{"formula": "Co6SiGe2", "sg": "P-62m", "xc": "optB88-vdW", "atomic volume [Å^3/atom]": 11.5}
{"formula": "Sr4SnSe5", "sg": "R-3m", "xc": "r²SCAN", "atomic volume [Å^3/atom]": 30.3}
{"formula": "TlLaHgBr6", "sg": "P312", "case": "1 GPa", "xc": "LAK", "atomic volume [Å^3/atom]": 37.0}
{"formula": "Mo5W", "sg": "P4/mmm", "xc": "optB86b-vdW", "atomic volume [Å^3/atom]": 15.6}